First-principles data

Task: estimate the PBEsol result for titanium orthosilicate [P2] (ε_biax = +3% in the (100) plane, all other strains zero) (remark: doubtful).
Answer: CBM effective mass 5.66 m_0